1. Ga3Al5PAs7 in Pm, -1.6% uniaxial strain along [001]: HSEsol calculated bandgap energy 1.7 eV
2. InB3N2P2 in Pmm2, +3% biaxial strain in the (010) plane, other dimensions held: mBJ calculated bandgap energy 0.5 eV
3. ZrRu2N in P4/nmm, on the lattice of ZrNb2N: HSE calculated bandgap energy 0.0 eV
4. Sr<sub>4</sub>Al<sub>5</sub>La in P4/mmm, no. 123: optB88-vdW calculated bandgap energy 0.0 eV
5. Fe<sub>2</sub>O in P-3m1, no. 164: PBEsol+DMFT calculated bandgap energy 0.0 eV
6. Sc2S2Te in Immm: TPSSh calculated bandgap energy 1.5 eV
7. MgBe2Zn3Te6 in P3m1: HLE16 calculated bandgap energy 2.5 eV
8. Ge2SnSiO8 in Pmmm, -2% uniaxial strain along [001]: evGW0@PBEsol calculated bandgap energy 4.3 eV
9. OCl<sub>2</sub> in I4<sub>1</sub>/amd, no. 141, under 1 GPa: HSEsol calculated bandgap energy 3.0 eV
10. La<sub>2</sub>Y<sub>3</sub>LuO<sub>9</sub> in P3m1, no. 156: HSEsol calculated bandgap energy 5.4 eV
11. Sc<sub>2</sub>Si<sub>4</sub>O<sub>11</sub> in P-1, no. 2: r2SCAN+rVV10 calculated bandgap energy 4.7 eV
12. ScGaAl<sub>2</sub>O<sub>6</sub> in P-3m1, no. 164: HSE calculated bandgap energy 5.2 eV